{"compound": "Ag4AlInGa2S8", "space_group": "C2/m", "method": "DFT-LDA", "remark": "doubtful: it includes the strain energy of another functional's geometry", "energy of mixing from Ag2InGaS4 and Ag2AlGaS4 in the P-3m1 structure [meV/atom]": -0.485}